Calculated properties

amorphous In-Ga-Zn oxide (In:Ga:Zn = 2:3:1), Ga atom (bonded to 4 O; 3.40 Å from the defect) at an O vacancy (charge +2; the missing O was bonded to 2 In and 1 Ga; nearest metals In at 2.1 Å, In at 2.4 Å, Ga at 2.8 Å, Ga at 3.1 Å and Zn at 3.3 Å); LAK on r²SCAN geometries (remark: such values missed their lab check; a learned potential made the glass; includes a lasting rearrangement of the glass); gallium-71 quadrupolar coupling C_Q: 16.0 MHz
hydroxylated monoclinic HfO2(-111), with 2.3 terminal OH and 2.3 bridging OH per nm², V atom (in C6H14O3V; bonded to 3 O, and to 2 O of the surface) of the adsorbed product of the step O-H* + VO(OiPr)3 → O-VO(OiPr)2* + iPrOH, coverage 0.76 per nm²; r²SCAN on r²SCAN+rVV10 geometries (remark: the product may have lower forms; less sure, as electrons probably drifted into a level that the hole pulls down); QTAIM charge of V in the presence of the core hole, including the hole's charge: 1.90 e; core-hole-induced increase in the adsorbate's Bader electron count (overestimates CT): 0.55
amorphous In-Zn oxide (In:Zn = 2:1), O atom (bonded to 3 In; 2.79 Å from the defect) at an O vacancy holding one H (charge +1; as H on metal; the missing O was bonded to 3 In and 1 Zn; nearest metals In at 2.1 Å, Zn at 2.4 Å, In at 2.6 Å, In at 2.7 Å and In at 3.0 Å); HSE06 on r²SCAN geometries (remark: such values missed their lab check; a learned potential made the glass; includes a lasting rearrangement of the glass); nuclear quadrupole coupling constant C_Q of ¹⁷O: 4.29 MHz
amorphous gallium zinc oxide with an atomic Ga:Zn ratio of 1:5, Zn atom (with a share of the trapped electrons; neighbours O at 1.96 and 1.98 Å; nearest metal Zn at 2.35 Å; 3.87 Å from the defect) at interstitial H (charge -1; as a hydroxyl; nearest metals Zn at 2.4 Å, Zn at 2.5 Å, Zn at 2.6 Å, Zn at 2.6 Å and Zn at 2.8 Å); HSE06 ΔSCF on r²SCAN geometries (remark: not checked against measurements; a learned potential made the glass; it may ionize in a larger cell; metals trap two of the electrons, and in HSE06 such forms are almost never as stable as charge +1; includes a lasting rearrangement of the glass; without the cell's charged background, about 0.2 eV higher per unit of positive charge); E_B(Zn 2p) − ⟨E_B(Zn 2p, defect-free film)⟩: 0.03 eV